DFT results

crystal  symmetry  system  method  remark  result
the reaction Ru(CH2CHCHCH2)(PhEt)* → Ru(CH2CHCHCH)(PhEt)* + H* on Ru(10-15) precovered with 11.8 H per nm²  -  1.69 nm² cell, PhEt: ethylbenzene  harmonic transition-state theory on RPBE//rev-vdW-DF2  the barrier may be too low, as DFT didn't follow the whole path; may be too fast, as any rise to the separated fragments isn't counted  log10 of the unblocked reaction probability per gas-surface encounter at 300 °C (no blocking by the layer) -11.3
clean InAs(110)  -  reaction H2O(g) → OH* + H* (dissociative adsorption; OH goes to the In atom and H to the As atom) at two bonded surface atoms (bare In and bare As), 1.57 nm² cell  rev-vdW-DF2//r²SCAN+rVV10  r2SCAN+rVV10 missed its lab check on barriers  activation barrier from the adsorbed state 1.48 eV; transition-state energy relative to the separated reactants 0.76 eV; reverse activation energy 0.46 eV
bare m-ZrO₂(-111) surface  -  Si atom (bonded to 4 O, and to O of the surface) of intact adsorbed Si(OEt)4, coverage 0.75 per nm²  r²SCAN ΔSCF on r²SCAN+rVV10 geometries  its lab check passed, but had no case like this  Si 2p3/2 BE (vs. E_vac of the adsorbate-free surface, one-point calibration to experiment) 108.03 eV
hydroxylated (101) face of α-cristobalite SiO₂ with 4.9 OH nm⁻² present as single silanols  -  band of the bend of OH bonded to In (mixed with the torsion of OH bonded to Si; the lower in wavenumber of 2 such; one mode per cell) at the reacting site after the step In-O-H* + HfCl4 → In-O-HfCl3* + HCl (earlier: InMe3 binds at O-H and loses Me as CH4, then H2O replaces the grafted group's Me with OH, releasing CH4 (twice)), 1.6 nm² cell  DFT (PBEsol)  not checked against measurements; another conformer than in r2SCAN+rVV10; the product may have lower forms; rough, from few k-points  infrared intensity per cell, sum of the two in-plane polarizations 72 km/mol
bare m-WO₃(001) surface  -  etch step CH2F2(g) → CH2F (on 1 O) + F (on 1 W) (CH2F2 breaking its C-F bond), 1.08 nm² cell  r²SCAN+rVV10  -  F-C separation at the saddle point (bond broken in the reaction) 2.10 Å; lower bound on ν‡, the imaginary frequency at the saddle point 353 1/cm
VSi₂  P6₂22  point defect Brᵢ, most stable site, Br takes a site of Si and pushes that atom out, Br next to 5 V and 9 Si, host Si displaced off the lattice sites, Br taken from Br2 gas  PBEsol on rescaled r²SCAN geometries  not checked against measurements; the lowest interstitial has a host atom off its site, which may take a high barrier to reach; in the undisturbed crystal it would dissolve less, bind to vacancies much more strongly and perhaps move faster  E_sol (no ZPE) 7.52 eV; heat of solution with the ZPE correction calculated in r2SCAN 7.55 eV
SiH2I2 adsorbed on Ru/Si-terminated CsCl-type RuSi(110) precovered with 2.1 tmm per nm²  -  0.97 nm² cell, tmm: trimethylenemethane  r²SCAN+rVV10//rev-vdW-DF2  the same calculation in rev-vdW-DF2 missed its lab check on clean surfaces; the surface itself rearranges; the layer rearranges into a higher form than its reference, and a lower one may exist; it may split as it lands  adsorption energy E_ads (negative = bound) -1.47 eV; weakening of adsorption relative to the clean surface (positive if weaker) 0.61 eV
interstitial O defect in the near-interface region of an amorphous HfO₂/monolayer MoS₂ stack  -  0.1 Å into the monolayer MoS2 from interface 2, bonded to 3 Hf at charge +2, bonded to 3 Hf at charge -2  r²SCAN+rVV10  one site in one model; a metastable level in HSE06; the defect moves or rebonds away from this site; its depth differs with its charge; the same calculation in HSE06 missed its lab check  (-1/-2) charge transition level above the VBM of monolayer MoS₂ 0.71 eV